Within r2SCAN+rVV10, the reaction 2 N(surface) + 3/2 O2(g) → 3 O(surface) + N2(g) on initially bare GaN(10-10), after replacing 2 N by 3 O at 1.0 places per nm² (periodic surface cell, 0.99 nm² in area) (remark: not checked against measurements) is found to have a coverage-averaged reaction energy, 0 → this coverage of -8.63 eV. Within B3LYP-D4/C-PCM with 12 explicit outer waters, [Ca(C10H12N2O8)(H2O)2]2- (solvent: water) (dodecahedral, singlet, ligand bound by 2 amine N and 4 carboxyl O; ligand, in any protonation state: ethylenediaminetetraacetate) is found to have a mean coordination bond length ⟨Ca–O(carboxyl)⟩ of 2.399 angstrom, a mean calcium–amine nitrogen bond length of 2.654 angstrom, a ⟨r(Ca–OH2)⟩ of 2.513 angstrom, a number of hydrogen bonds accepted from the solute by outer-shell water molecules of 4 and a nHB accepted from outer-shell waters of 11.